DFT results

[rVV10] HfNbSe4 (space group P2/m): lowest optical phonon at the zone centre (negative if imaginary) = 73.09 cm⁻¹
[MACE-MPA-0 (machine-learned potential)] NbCoSi (space group P-62m): lowest optical phonon at the zone centre (negative if imaginary) = 116.0 cm⁻¹